DFT results

| Crystal | Case | Functional | Magnetic moment from the spin density inside the Cl's atomic spheres at a simulation time of 10.28 fs [μB] | Magnetic moment from the spin density inside the Cl's atomic spheres at a simulation time of 22.79 fs [μB] | Magnetic moment from the spin density inside the Cl's atomic spheres at a simulation time of 38.19 fs [μB] | Magnetic moment from the spin density inside the Cl's atomic spheres at a simulation time of 55.79 fs [μB] | Magnetic moment from the spin density inside the Cl's atomic spheres at a simulation time of 79.99 fs [μB] | Magnetic moment from the spin density inside the Cl's atomic spheres at a simulation time of 108.59 fs [μB] |
|---|---|---|---|---|---|---|---|---|
| H/Si(100)-(2×1) (1 H per dimer atom) + HCl (1.7 nm⁻²) | recoil ejection of Cl from the surface, outward normal impulse on an outermost chlorine atom bound to 1 surface silicon atom, recoil energy 4.899 eV, one trajectory in a 1.18 nm² simulation cell at 0 K | r²SCAN molecular dynamics | 0.00 | 0.00 | 0.00 | 0.36 | 0.46 | 0.47 |